Simulation summary

rhombohedral ZnAlSbTe (#160)
functional: PET-OMat-S (machine-learned potential)
remark: without LO-TO splitting
highest-frequency Γ mode without LO–TO splitting: 306 1/cm

orthorhombic MgCdZn4Se2Te4 (#21), +2.4% shear, axes [100] and [010]
functional: r2SCAN
remark: without LO-TO splitting
highest-frequency Γ mode without LO–TO splitting: 288 1/cm

Ba2SrMg2Sb4 (C2/m)
functional: r2SCAN
remark: without LO-TO splitting
highest-frequency Γ mode without LO–TO splitting: 241 1/cm

HgZn2CdSSe3 (Cm)
functional: PET-OMat-S (machine-learned potential)
remark: without LO-TO splitting
highest-frequency Γ mode without LO–TO splitting: 254 1/cm

hexagonal ditungsten nitride (W2N) (#194), +1.5% isotropic strain within the (10-10) plane
functional: r2SCAN
remark: without LO-TO splitting
highest-frequency Γ mode without LO–TO splitting: 548 1/cm

hcp cobalt metal (#194)
functional: HSE06
remark: doubtful: it relaxed to a cell whose proportions differ from the given one's by over 8%; without LO-TO splitting
highest-frequency Γ mode without LO–TO splitting: 259 1/cm

tetragonal Ti2SiC (#123), uniaxially strained by +1% along [100]
functional: LDA
remark: without LO-TO splitting
highest-frequency Γ mode without LO–TO splitting: 563 1/cm

tetragonal CaMo2O4 (#141), under uniaxial strain of +3.6% in the [100] direction, other dimensions fixed
functional: r2SCAN
remark: without LO-TO splitting
highest-frequency Γ mode without LO–TO splitting: 569 1/cm

monoclinic ordered Sc0.25In0.25Al0.5N (#12), +1.6% isotropic strain within the (100) plane
functional: r2SCAN
remark: without LO-TO splitting
highest-frequency Γ mode without LO–TO splitting: 654 1/cm

tetragonal ordered Cs0.5K0.5HI2 (#97), at 0.5 gigapascals
functional: CHGNet 0.3.0 (machine-learned potential)
remark: without LO-TO splitting
highest-frequency Γ mode without LO–TO splitting: 372 1/cm

tetragonal La2FeAlO6 (#87), +1.5% isotropic strain within the (001) plane
functional: HISS
remark: not the ground state; without LO-TO splitting
highest-frequency Γ mode without LO–TO splitting: 770 1/cm

Ta2Se (P4/nmm), +0.8% uniaxial strain along [100]
functional: rVV10
remark: without LO-TO splitting
highest-frequency Γ mode without LO–TO splitting: 204 1/cm